First-principles data

AlNi₃Si₄Y₂ (space group P4̄m2), neutral silicon vacancy defect (VSi) (site 1 of 3), 30-atom simulation cell
functional: N12
DOS near EF (about ±0.4 eV): 0.402 states/eV per atom